Simulation summary

formula & space group & functional & remark & formation energy [eV/atom] \\
\hline
Cd3Sn2SeTe4 & I4mm & PET-OMAD-S (machine-learned potential) & - & -0.30 \\
Ca₂Ir₃Si (calcium iridium silicide) & R3̄m & SG4 & - & -0.58 \\
Mg3Zn2Ag3 & P-62m & GGA-PBEsol & - & -0.11 \\
intermetallic AlSc₂In & Pmmm & GGA-PBEsol & - & -0.47 \\
Br3 Cl1 S4 Ti1 Zr1 & P1 & MS0 & doubtful: it includes the strain energy of another functional's geometry & -1.24 \\
LuSc3N4 & P-6m2 & SevenNet-0 (machine-learned potential) & - & -1.82 \\
Ba2 S2 Te2 Ti1 & I4/mmm & r2SCAN meta-GGA & - & -1.87 \\
Ti₅WSb₂ (titanium tungsten antimonide) & P4̄m2 & rev-vdW-DF2 & - & -0.23 \\
Zn2In2O5 & R3m & GGA-PBEsol & - & -1.48 \\
Sr₂InSi (strontium indium silicide) & Amm2 & HSE06 hybrid DFT & - & -0.45 \\
Al1 B1 Ga2 P4 & R3m & r²SCAN+D3(BJ) & doubtful: it includes the strain energy of another functional's geometry & -0.37 \\
MgScZn2 & Fm-3m & DFT-LDA & - & -0.33 \\